When the (110) surface of Ce2Si7 (Cmmm) (22.8 Å film) is calculated with r2SCAN+SOC, the near-Fermi-level density of states (DOS, window half-width ≈ 0.2 eV) is 0.827 states/eV per atom.
We ran r²SCAN on the (11-20) surface plane of CoCu3 (P-6m2, No. 187) (film thickness 6.2 Å) and found that its near-Fermi-level density of states (DOS, window half-width ≈ 0.2 eV) is 0.460 states/eV per atom, its spin polarization near E_F is -29.31 % and its largest local magnetic moment (spin contribution) is 2.083 Bohr magnetons.
When a sheet of CoTe (P4/nmm) (3 layers) is calculated with rVV10, the near-Fermi-level density of states (DOS, window half-width ≈ 0.2 eV) is 1.073 states/eV per atom.
When the (001) surface plane of Sc6Ag5Sn (Immm, No. 71) (film thickness 21.7 Å) is calculated with rev-vdW-DF2, the near-Fermi-level density of states (DOS, window half-width ≈ 0.2 eV) is 1.034 states/eV per atom.
When Nb2Te3 (P21/m, No. 11) is calculated with MS0, the near-Fermi-level density of states (DOS, window half-width ≈ 0.2 eV) is 0.453 states/eV per atom.
We ran r²SCAN on the (110) surface plane of Pd8Si2P (C2/m, No. 12) (film thickness 7.7 Å) and found that its near-Fermi-level density of states (DOS, window half-width ≈ 0.2 eV) is 0.374 states/eV per atom.
When a two-dimensional crystal of WOF3 (Cmcm, No. 63) (2L) is calculated with HSEsol, the near-Fermi-level density of states (DOS, window half-width ≈ 0.2 eV) is 0.453 states/eV per atom.
We ran OFR2 on YIr2GaSi (P4/nmm, No. 129) and found that its near-Fermi-level density of states (DOS, window half-width ≈ 0.2 eV) is 0.571 states/eV per atom.
When the (110) surface plane of La2ZnIn (P4/mmm, No. 123) (film thickness 5.3 Å) is calculated with HSE (remark: doubtful: the cells may differ in a second way, such as a distortion that only some of them made, so their differences needn't come from the stated change), the near-Fermi-level density of states (DOS, window half-width ≈ 0.2 eV) is 0.998 states/eV per atom.
When the (11-20) surface plane of Ca2NiCu (R3m, No. 160) (film thickness 8.1 Å) is calculated with r²SCAN, the near-Fermi-level density of states (DOS, window half-width ≈ 0.2 eV) is 0.694 states/eV per atom.
We ran r²SCAN on the (001) surface plane of CaAg4P2 (P42/mnm, No. 136) (film thickness 6.1 Å) and found that its near-Fermi-level density of states (DOS, window half-width ≈ 0.2 eV) is 0.175 states/eV per atom.
When the (100) surface plane of ZrRh2 (Pnma, No. 62) (film thickness 11.1 Å) is calculated with HSE, the near-Fermi-level density of states (DOS, window half-width ≈ 0.2 eV) is 0.539 states/eV per atom.
When MgSc4Zr (P4/mmm, No. 123) is calculated with WC, the near-Fermi-level density of states (DOS, window half-width ≈ 0.2 eV) is 1.529 states/eV per atom.
We ran HISS on the (110) surface plane of Ti3Cu2Al4 (C2/m, No. 12) (film thickness 11.2 Å) and found that its near-Fermi-level density of states (DOS, window half-width ≈ 0.2 eV) is 0.386 states/eV per atom.
When a slab model of the (100) surface of V5GaAl2 (film thickness ca. 9 Å, Miller indices {110} referred to the underlying tetragonal lattice) is calculated with GGA-PBEsol, the near-Fermi-level density of states (DOS, window half-width ≈ 0.2 eV) is 0.886 states/eV per atom.
We ran GGA-PBEsol on Cr5Al (P4/mmm, No. 123) (remark: doubtful) and found that its near-Fermi-level density of states (DOS, window half-width ≈ 0.2 eV) is 0.530 states/eV per atom, its spin polarization near E_F is -11.64 % and its largest local magnetic moment (spin contribution) is 1.416 Bohr magnetons.